According to r²SCAN, TiTaNb2N4 in P4/mmm (at 3 GPa) has a DOS within ~0.2 eV of EF of 0.427 states/eV per atom.
At the rev-vdW-DF2 level, Ge2TaAsTe5 in P3m1 shows a DOS within ~0.2 eV of EF of 0.614 states/eV per atom.
At the rSCAN level, Ta2NbSi6 in C222 (on the lattice of Ta2NbGe6) shows a DOS within ~0.2 eV of EF of 0.336 states/eV per atom.
According to revPBE, NaPb in P4/mmm has a DOS within ~0.2 eV of EF of 0.493 states/eV per atom.
According to revPBE, Zr2Nb2CrC5 in R-3m (remark: doubtful) has a DOS within ~0.2 eV of EF of 0.596 states/eV per atom.
At the LDA level, molybdenum (Mo) in Fm-3m shows a DOS within ~0.2 eV of EF of 1.204 states/eV per atom, a ⟨vF⟩ of 5.724 10⁵ m/s and a ΔE vs. BCC of 438.7 meV atom⁻¹.
According to MS2, RhCu2Al6 in P2/m has a DOS within ~0.2 eV of EF of 0.314 states/eV per atom.
According to vdW-DF-cx, HfGa in P-6m2 (on the lattice of HfZr) has a DOS within ~0.2 eV of EF of 1.114 states/eV per atom and a ⟨vF⟩ of 3.724 10⁵ m/s.
According to PBEsol, WC-type NbN in P-6m2 (at 6 GPa) has a DOS within ~0.2 eV of EF of 0.118 states/eV per atom.
According to PBE, WRh in Pm-3m (on the lattice of WMo) has a DOS within ~0.2 eV of EF of 1.815 states/eV per atom, a ⟨vF⟩ of 3.747 10⁵ m/s, a C11 of 5.24 GPa, a C12 of 343.5 GPa and a C44 of 58.88 GPa.
According to PBE, NiAgCu2 in R-3m has a DOS within ~0.2 eV of EF of 0.530 states/eV per atom, a ⟨vF⟩ of 5.491 10⁵ m/s, a spin polarization near the Fermi level of -15.16 % and a maximum local spin moment of 0.189 μ_B.
At the PBEsol level, ScIn3B3 in R3m (+4.5% biaxial strain in the (0001) plane) shows a DOS within ~0.2 eV of EF of 0.384 states/eV per atom, a strain energy of 24.76 meV atom⁻¹ and an average of the two in-plane principal stresses (tension taken as positive) of 4.035 GPa.
According to LDA, Si3C2Ge in P3m1 (at 4 GPa) has a DOS within ~0.2 eV of EF of 0.236 states/eV per atom.
At the r²SCAN level, Ag2F3 in R-3c shows a DOS within ~0.2 eV of EF of 1.086 states/eV per atom.
At the LDA level, LiMg2 in P-6m2 shows a DOS within ~0.2 eV of EF of 0.432 states/eV per atom and a ΔE (vs. P-3m1 phase) of -10.56 meV atom⁻¹.
At the revPBE level, In3NPAs in P3m1 (+4.5% biaxial strain in the (0001) plane) shows a DOS within ~0.2 eV of EF of 0.086 states/eV per atom.
At the TPSS level, GeSi2C2Sn in Imm2 (+0.75% biaxial strain in the (010) plane) shows a DOS within ~0.2 eV of EF of 0.251 states/eV per atom.
According to r²SCAN, CSi5 in P3m1 has a DOS within ~0.2 eV of EF of 0.067 states/eV per atom.
At the PBE level, NaAlSi in P4/nmm (+1% biaxial strain in the (110) plane, other dimensions held) shows a DOS within ~0.2 eV of EF of 0.136 states/eV per atom, a strain energy of 0.825 meV atom⁻¹ and an average of the two in-plane principal stresses (tension taken as positive) of 0.842 GPa.
According to r²SCAN, LaRh2As2 in P4/nmm (-1.5% biaxial strain in the (001) plane) has a DOS within ~0.2 eV of EF of 0.574 states/eV per atom, a strain energy of 4.709 meV atom⁻¹ and an average of the two in-plane principal stresses (tension taken as positive) of -2.648 GPa.
At the PBEsol level, Sn3Ge3Si4 in Imm2 (+1.5% biaxial strain in the (001) plane) shows a DOS within ~0.2 eV of EF of 0.069 states/eV per atom, a strain energy of 3.670 meV atom⁻¹ and an average of the two in-plane principal stresses (tension taken as positive) of 1.539 GPa.
At the PBEsol level, BaAg2As2 in I4/mmm (+3% uniaxial strain along [100]) shows a DOS within ~0.2 eV of EF of 0.389 states/eV per atom, a strain energy of 4.526 meV atom⁻¹ and a uniaxial tensile stress (negative in compression) of 2.155 GPa.
At the WC level, AuPdSn2 in P-3m1 shows a DOS within ~0.2 eV of EF of 0.362 states/eV per atom and a ⟨vF⟩ of 9.375 10⁵ m/s.
According to LDA, Bi2Te3-type indium(III) telluride has a DOS within ~0.2 eV of EF of 0.290 states/eV per atom.